Simulation summary

| Formula | Symmetry | Theory | Remark | Result | expt. |
|---|---|---|---|---|---|
| MnNiPt6 | I4/mmm, #139 | MACE-MPA-0 (machine-learned potential) | - | elastic constant C44 89.24 GPa; ν_VRH 0.356; longitudinal sound velocity vl (polycrystalline) 4.398 km/s; vt (polycrystal) 2.082 km/s; Debye temperature from elastic wave velocities 283.6 K | - |
| AuIn3P2Te2 | P-4m2, #115 | LDA | - | elastic constant C44 26.79 GPa; ν_VRH 0.358; longitudinal sound velocity vl (polycrystalline) 3.774 km/s; vt (polycrystal) 1.774 km/s; Debye temperature from elastic wave velocities 194.8 K | - |
| Fe2Co3Pt | P-3m1, #164 | PET-OMat-S (machine-learned potential) | - | elastic constant C44 64.47 GPa; ν_VRH 0.333; longitudinal sound velocity vl (polycrystalline) 4.968 km/s; vt (polycrystal) 2.486 km/s; Debye temperature from elastic wave velocities 361.1 K | - |
| ordered Hg0.25Zn0.75Se0.75Te0.25 | R3m, #160 | PET-OMAD-S (machine-learned potential) | - | elastic constant C44 19.26 GPa; ν_VRH 0.325; longitudinal sound velocity vl (polycrystalline) 3.662 km/s; vt (polycrystal) 1.864 km/s; Debye temperature from elastic wave velocities 212.0 K | - |
| MoFe2Ni5 | I4/mmm, #139 | PET-OMat-S (machine-learned potential) | - | elastic constant C44 125.8 GPa; ν_VRH 0.306; longitudinal sound velocity vl (polycrystalline) 5.765 km/s; vt (polycrystal) 3.049 km/s; Debye temperature from elastic wave velocities 448.8 K | - |
| HfAuZn4 | P6/mmm, #191 | MACE-MPA-0 (machine-learned potential) | - | elastic constant C44 16.72 GPa; ν_VRH 0.349; longitudinal sound velocity vl (polycrystalline) 3.656 km/s; vt (polycrystal) 1.759 km/s; Debye temperature from elastic wave velocities 232.5 K | - |
| Mn4S3Se | P3m1 | SevenNet-l3i5 (machine-learned potential) | - | elastic constant C44 13.00 GPa; ν_VRH 0.405; longitudinal sound velocity vl (polycrystalline) 4.898 km/s; vt (polycrystal) 1.959 km/s; Debye temperature from elastic wave velocities 230.9 K | - |
| Pt7Pd2 | P-31m, #162 | EAM (force field) | - | elastic constant C44 57.26 GPa; ν_VRH 0.394; longitudinal sound velocity vl (polycrystalline) 4.334 km/s; vt (polycrystal) 1.811 km/s; Debye temperature from elastic wave velocities 247.8 K | - |
| MoFe8 | I4/mmm, #139 | PET-OMat-S (machine-learned potential) | - | elastic constant C44 139.1 GPa; ν_VRH 0.131; longitudinal sound velocity vl (polycrystalline) 4.260 km/s; vt (polycrystal) 2.777 km/s; Debye temperature from elastic wave velocities 405.8 K | - |
| 4H-Ge | - | GFN1-xTB (tight binding) | - | elastic constant C44 27.99 GPa; ν_VRH 0.306; empirically estimated Vickers hardness 4.689 GPa; longitudinal sound velocity vl (polycrystalline) 4.737 km/s; vt (polycrystal) 2.504 km/s; Debye temperature from elastic wave velocities 287.5 K | Ge (Fd-3m): longitudinal speed of sound 5400 m/s, transverse speed of sound 3.1 km/s (293 K), Debye temperature 366 K; Ge (diamond, Fd-3m): Knoop hardness 780 kgf/mm² (300 K); Ge (phase not stated): Poisson's ratio 0.279 (73 to 420 K) |
| Cd3LaZr2 | P4/mmm, #123 | SevenNet-l3i5 (machine-learned potential) | doubtful: it relaxed to a cell whose proportions differ from the given one's by over 8% | elastic constant C44 40.77 GPa; ν_VRH 0.349; longitudinal sound velocity vl (polycrystalline) 3.619 km/s; vt (polycrystal) 1.744 km/s; Debye temperature from elastic wave velocities 202.4 K | - |
| Pd2AgGe | P4/mmm | MACE-MPA-0 (machine-learned potential) | - | elastic constant C44 48.51 GPa; ν_VRH 0.392; longitudinal sound velocity vl (polycrystalline) 3.973 km/s; vt (polycrystal) 1.673 km/s; Debye temperature from elastic wave velocities 223.9 K | - |
| Pt5GeP | P4/mmm, #123 | MACE-MPA-0 (machine-learned potential) | - | elastic constant C44 27.92 GPa; ν_VRH 0.406; longitudinal sound velocity vl (polycrystalline) 3.973 km/s; vt (polycrystal) 1.577 km/s; Debye temperature from elastic wave velocities 213.1 K | - |
| Mg3Be2Se4Te | R3m, #160 | PET-OMat-S (machine-learned potential) | - | elastic constant C44 15.99 GPa; ν_VRH 0.316; longitudinal sound velocity vl (polycrystalline) 4.545 km/s; vt (polycrystal) 2.357 km/s; Debye temperature from elastic wave velocities 271.6 K | - |
| AlB2-type MnB2 | - | CHGNet 0.3.0 (machine-learned potential) | not the ground state | elastic constant C44 7.11 GPa; ν_VRH 0.458; longitudinal sound velocity vl (polycrystalline) 8.001 km/s; vt (polycrystal) 2.234 km/s; Debye temperature from elastic wave velocities 387.4 K | Debye temperature 632 K (calorimetric, low-temperature specific heat) |
| ZrAgAl | P-62m, #189 | PET-MAD-S 1.6 (machine-learned potential) | - | elastic constant C44 69.83 GPa; ν_VRH 0.317; longitudinal sound velocity vl (polycrystalline) 5.145 km/s; vt (polycrystal) 2.664 km/s; Debye temperature from elastic wave velocities 334.6 K | - |
| MnCr3Pt12 | Im-3m, #229 | r2SCAN | - | elastic constant C44 104.2 GPa; largest on-site spin moment 4.158 Bohr magnetons; ν_VRH 0.329; longitudinal sound velocity vl (polycrystalline) 4.475 km/s; vt (polycrystal) 2.257 km/s; Debye temperature from elastic wave velocities 306.8 K | - |
| InMn4NiSe8 | F-43m | r2SCAN | doubtful | elastic constant C44 30.81 GPa; largest on-site spin moment 4.139 Bohr magnetons; ν_VRH 0.356; longitudinal sound velocity vl (polycrystalline) 4.134 km/s; vt (polycrystal) 1.952 km/s; Debye temperature from elastic wave velocities 233.1 K | - |
| YAu3B2 | P6/mmm, #191 | SevenNet-0 (machine-learned potential) | - | elastic constant C44 37.83 GPa; ν_VRH 0.454; longitudinal sound velocity vl (polycrystalline) 4.538 km/s; vt (polycrystal) 1.315 km/s; Debye temperature from elastic wave velocities 176.6 K | - |
| CdYPd5AsP | P4mm, #99 | MACE-MPA-0 (machine-learned potential) | - | elastic constant C44 35.04 GPa; ν_VRH 0.373; longitudinal sound velocity vl (polycrystalline) 4.136 km/s; vt (polycrystal) 1.863 km/s; Debye temperature from elastic wave velocities 243.4 K | - |
| Cs2Sc2Bi2S | I4/mmm, #139 | PET-MAD-S 1.6 (machine-learned potential) | - | elastic constant C44 8.57 GPa; ν_VRH 0.191; longitudinal sound velocity vl (polycrystalline) 2.782 km/s; vt (polycrystal) 1.720 km/s; Debye temperature from elastic wave velocities 171.7 K | - |
| ordered CdS0.8Se0.2 | I4/m, #87 | PBEsol | - | elastic constant C44 32.80 GPa; ν_VRH 0.301; longitudinal sound velocity vl (polycrystalline) 4.554 km/s; vt (polycrystal) 2.430 km/s; Debye temperature from elastic wave velocities 296.2 K | - |
| Mg2SiTe4 | I-42m, #121 | WC | doubtful: the differences between the cells may be largely numerical noise or rounding | elastic constant C44 16.39 GPa | - |
| Rh2Pd3 | R-3m | PET-OMat-S (machine-learned potential) | - | elastic constant C44 53.92 GPa; ν_VRH 0.334; longitudinal sound velocity vl (polycrystalline) 4.827 km/s; vt (polycrystal) 2.410 km/s; Debye temperature from elastic wave velocities 328.1 K | - |